When a Hf atom (in Cl2HHfO; bonded to O and 2 Cl, and to 2 O of the surface) of the adsorbed product of the step O-HfCl3* + H2O → O-HfCl2(OH)* + HCl (earlier: HfCl4 binds at O-H and loses Cl as HCl) on OH-terminated amorphous HfO2 (6.7 OH nm⁻²) (coverage 0.84 per nm²) is calculated with PBEsol ΔSCF on r²SCAN+rVV10 geometries (remark: its lab check passed, but had no case like this; one small patch, and a learned potential made the glass; its calibration, in a metal, may not carry over; the product may have lower forms; less sure for a transition metal in a compound), the binding energy E_b of the hafnium 4f7/2 level with respect to the vacuum level of the surface without adsorbates (calibrated to one measured line) is 20.89 eV.